Computed values

## amorphous phase of InGaZnO<sub>4</sub> (3 K/ps quench), In atom (neighbours O at 2.13, 2.14, 2.21, 2.23 and 2.30 Å; nearest metal Zn at 2.90 Å; 2.03 Å from the defect) with the most spin in its sphere at an O vacancy (charge +1; the missing O was bonded to 2 In, 1 Ga and 1 Zn; nearest metals Zn at 1.8 Å, In at 2.0 Å, Ga at 2.1 Å, In at 3.1 Å and Ga at 3.6 Å)
HSE06 on r²SCAN geometries results
remark: not checked against measurements; a learned potential made the glass; it may ionize in a larger cell; this method's Ga and In couplings were 30 to 70% too small in two measured radicals; the isotropic part lacks core polarization; this form is never the stable one in HSE06
isotropic hyperfine parameter a for In-115: 2690 MHz
principal ¹¹⁵In hyperfine coupling constant of least magnitude: 2608 MHz
intermediate-magnitude principal value of the ¹¹⁵In hyperfine tensor: 2612 MHz
largest-magnitude principal value of the ¹¹⁵In hyperfine tensor: 2851 MHz

## amorphous mixed oxide of indium, gallium and zinc in the atomic proportions 1:2:1, In atom (neighbours O at 2.12, 2.13 and 2.14 Å; nearest metal In at 3.14 Å; 1.74 Å from the defect) with the most spin in its sphere at an O vacancy (charge +1; the missing O was bonded to 1 In and 2 Ga; nearest metals In at 1.7 Å, Ga at 2.0 Å, Ga at 2.0 Å, Ga at 3.6 Å and Ga at 3.8 Å)
HSE06 on r²SCAN geometries results
remark: not checked against measurements; a learned potential made the glass; this method's Ga and In couplings were 30 to 70% too small in two measured radicals; the isotropic part lacks core polarization; this form is never the stable one in HSE06
isotropic hyperfine parameter a for In-115: 6124 MHz
principal ¹¹⁵In hyperfine coupling constant of least magnitude: 6023 MHz
intermediate-magnitude principal value of the ¹¹⁵In hyperfine tensor: 6028 MHz
largest-magnitude principal value of the ¹¹⁵In hyperfine tensor: 6321 MHz

## amorphous mixed oxide of indium, gallium and zinc in the atomic proportions 1:4:1, In atom (neighbours O at 2.13, 2.17, 2.20, 2.23, 2.29 and 2.44 Å; nearest metal Ga at 3.29 Å; 5.29 Å from the defect) at an O vacancy (charge +1; the missing O was bonded to 3 Ga; nearest metals Ga at 1.7 Å, Ga at 2.1 Å, Ga at 2.4 Å, Ga at 3.4 Å and In at 3.6 Å)
r2SCAN results
remark: not checked against measurements; a learned potential made the glass; this method's Ga and In couplings were 30 to 70% too small in two measured radicals; the isotropic part lacks core polarization; this form is never the stable one in HSE06
isotropic hyperfine parameter a for In-115: 68.6 MHz
principal ¹¹⁵In hyperfine coupling constant of least magnitude: 66.4 MHz
intermediate-magnitude principal value of the ¹¹⁵In hyperfine tensor: 66.5 MHz
largest-magnitude principal value of the ¹¹⁵In hyperfine tensor: 72.8 MHz